With HSE12s, we obtain for intermetallic MnPt3Ni4 (space group P4/mmm, tetragonal) (+1% biaxial strain in the (001) plane) (remark: not the ground state) a calculated band gap of 0.0 eV.

With SCAN, we obtain for Al4PBiSb2 (space group I-42m, tetragonal) (remark: doubtful: it includes the strain energy of another functional's geometry) an energy of formation of -0.2 eV/atom.

Calculations on ordered In0.875Ga0.125Sb (space group P-4m2, tetragonal) (+0.8% uniaxial strain along [110]) with PET-MAD-S 1.6+D3(BJ) (machine-learned potential) yield a volume of 34 Å³/atom.

Calculations on Sr2FeAsO6 (space group I4/m, tetragonal) (spins ferromagnetic) with DFT-r2SCAN (remark: doubtful: it includes the strain energy of another functional's geometry) yield an energy of formation of -2.3 eV/atom.